First-principles data

(10-11)-oriented InSnTe2 surface [#166] by r²SCAN+rVV10 => surface energy γ 0.39 J m⁻²
(100)-oriented Fe5Ga2Si surface [#123] by r2SCAN => surface energy γ 1.39 J m⁻²
(130)-oriented ZnSnAsP surface [#9] by r²SCAN+rVV10 => surface energy γ 0.89 J m⁻²
(11-20)-oriented wurtzite MgO surface [#186] by r2SCAN => surface energy γ 1.55 J m⁻²; vs lab value: MgO (Fm-3m): surface energy = 1.2 J/m² (experimental)